DFT results

r2SCAN run on Cu1 Ga2 Te4, thin (101)-oriented layer, about 10 Å thick, orientation given in the ordered crystal's axes, with sulfur in place of the outermost tellurium finished: density of states within about 0.2 eV of the Fermi energy = 0.630 states/eV per atom
HSE06 run on C1 Pb2 Sc4 (space group I4/mmm) finished: theoretical E_gap = 0.0 eV
PBEsol run on La4 O1 Sn2 (space group I4/mmm) finished: C33 = 79.96 GPa, C44 = 16.21 GPa, Voigt-Reuss-Hill Poisson ratio ν_VRH = 0.329, longitudinal wave speed cL in a polycrystal = 3.822 km/s, aggregate shear-wave velocity VS = 1.930 km/s, elastic-constant Debye temperature TD = 210.7 K
PBEsol run on C1 Nb1 Ru1 (space group P4/nmm) finished: mean atomic volume = 12 Å^3/atom
HSEsol run on Ge2 Nb1 Ti2(100) slab (space group P4/mbm), slab thickness = 6.8 Å finished: workfunction = 4.1 eV
PBEsol run on In1 Ni2 Sn2(100) slab (space group Pmmn), slab thickness = 6.6 Å finished: workfunction = 4.5 eV
r2SCAN run on Ag2 Al1 Cu1(110) slab (space group P4mm), slab thickness = 4.3 Å finished: density of states within about 0.2 eV of the Fermi energy = 0.509 states/eV per atom
r2SCAN+SOC run on Ga2 Ir1(10-10) slab (space group P-62m), slab thickness = 18.4 Å finished: density of states within about 0.2 eV of the Fermi energy = 0.332 states/eV per atom
optB86b-vdW run on As3 In7 Sb4 (space group C2/m), Hg on the In site (next to 1 As and 5 Sb), on 1 of 21 sublattice sites finished: density of states within about 0.4 eV of the Fermi energy = 0.533 states/eV per atom
HSE06 run on Pd3Se (space group P1), neutral Se vacancy, 32-atom cell, Se-rich (remark: doubtful: it includes the strain energy of another functional's geometry) finished: formation energy = 2.2 eV
AK13 run on ordered PtTeSe1.5S2.5 (space group P1) (remark: doubtful) finished: CBM effective mass = 0.56 m₀
rev-vdW-DF2 run on ordered Sn0.5Si0.5BiTe3 (space group P31m) finished: mean atomic volume = 35 Å^3/atom
HSE06 run on Mo4 Ta2 Ti1 W2(100) slab (space group C2/m), slab thickness = 19.2 Å finished: density of states within about 0.2 eV of the Fermi energy = 0.514 states/eV per atom
HSE06 run on In1 Pt2 Sn3 Sr2(010) slab (space group Cm), slab thickness = 6.6 Å finished: theoretical E_gap = 0.0 eV
HSE06 run on Ag3Hg2In3Te8 (space group P-4) finished: theoretical widest gap in the density of states around EF = 0.641 eV, theoretical E_gap (HOMO-LUMO) = 0.641 eV
TM run on Nb3N2 (space group R-3c), (10-11) surface, 8.7 Å film finished: workfunction = 3.3 eV
LDA run on Si2N2O (space group Cmc21), Se substituting for O, 1 in 12 (remark: doubtful: it includes the strain energy of another functional's geometry) finished: energy of substitution = 5.1 eV
r2SCANh run on Sn2Ge2SSe7 (space group Pm), neutral Se-on-Sn antisite (next to 1 S and 5 Se), 24-atom cell finished: theoretical widest gap in the density of states around EF = 0.831 eV, theoretical E_gap (HOMO-LUMO) = 0.831 eV
r2SCAN run on Pb3CdSeTe3 (space group Cm), (010) surface, 6.6 Å film finished: E_surf = 0.4 J/m²
HSE06 run on Cu4 Nb4 Si4 Ta1 (space group I4/m), neutral Si-site vacancy, periodic cell with 26 atoms finished: density of states within about 0.4 eV of the Fermi energy = 0.319 states/eV per atom
revPBE0 run on ordered Cd0.5Zn0.5SnAs2 (space group I-4) finished: theoretical E_gap = 1.0 eV
SOGGA run on As1 In6 P3 Sb2 (space group Pm) (remark: doubtful: the k-points may have missed a band edge, or a crossing of bands) finished: theoretical E_gap (HOMO-LUMO) = 0.114 eV
PBEsol run on Al2 Ir3 Mn1(10-10) slab (space group P-3m1), slab thickness = 7.3 Å finished: workfunction = 4.8 eV
r2SCAN run on Cu2 Nb1 Ti2 W1 (space group P4mm) finished: aggregate shear-wave velocity VS = 2.412 km/s, elastic-constant Debye temperature TD = 327.7 K
HSE06 run on As4 Ga4 In1 N1(11-20) slab (space group R3m), slab thickness = 3.9 Å finished: theoretical E_gap = 2.6 eV
PBEsol run on Cd3Pb2Sn3S8 (space group Pmm2) finished: alloy formation enthalpy from the Pmm2 parent compounds Pb5Sn3S8 and Cd5Sn3S8 = 30.68 meV atom⁻¹
HSE06 run on La3Ru2 (space group R-3c), neutral H interstitial, 30-atom cell, La-rich (remark: doubtful: it includes the strain energy of another functional's geometry) finished: formation energy = -0.3 eV
PBEsol run on K2 Se5 (space group C2/m), neutral Se-site vacancy (5-fold site), 28-site supercell, μ_K at the K-rich limit finished: formation energy = -0.2 eV
r2SCAN+rVV10 run on Re1 S8 V1 W2 (space group Imm2), neutral H in an interstitial position, 24-atom cell, chemical potentials of the pure elements finished: formation energy = 1.3 eV
LDA run on Ga1 Ir1 Sc1 (space group Pnma) finished: density of states within about 0.4 eV of the Fermi energy = 0.546 states/eV per atom
PBEsol run on Cs1 I3 Yb1(001) slab (space group Pnma), slab thickness = 8.3 Å finished: E_surf = 0.2 J/m²
HSE06 run on Ni1 Ru2 Sc3 Sn3(10-10) slab (space group P-62m), slab thickness = 19.2 Å finished: workfunction = 4.0 eV